DFT results

An O atom (bonded to 1 In and 2 Ga; 3.31 Å from the defect) at interstitial H (charge +1; as a hydroxyl; nearest metals Ga at 2.6 Å, In at 2.8 Å, Ga at 2.9 Å, Zn at 3.0 Å and Zn at 3.4 Å) in a-InGaZnO<sub>4</sub> (low density, 4.75 g/cc) was studied in LAK on r2SCAN geometries (remark: such values missed their lab check; a learned potential made the glass), where its ¹⁷O quadrupolar coupling constant C_Q equals 3.76 MHz.